BaCaSn3 (P42/mmc) / r2SCAN / wavelength (dip in reflectance): 480 nm / reflectance (dip in reflectance): 48 %
Mn2PdAu3 (Cmmm) / r2SCAN / net magnetic moment: 0.00 μB/atom
Ca2NiAgN (P4/mmm) / r2SCAN (remark: metallic, and in good metals electrons carry most of the heat) / bulk over shear modulus: 1.85 / longitudinal sound speed: 5.27 km/s / transverse sound speed: 2.95 km/s / mean sound speed: 3.29 km/s / Debye temperature: 372 K / minimum lattice thermal conductivity: 0.90 W/(m K)
CeB2O4Br (P-1) / r²SCAN+U / electrons per atom (filled shells, Ce 5d): 1.1 / band centre from the valence band top (filled shells, Ce 5d): -4.38 eV / electrons per atom (filled shells, Ce 4f): 1.2 / band centre from the valence band top (filled shells, Ce 4f): -0.23 eV / electrons per atom (filled shells, B 2p): 1.1 / band centre from the valence band top (filled shells, B 2p): -7.27 eV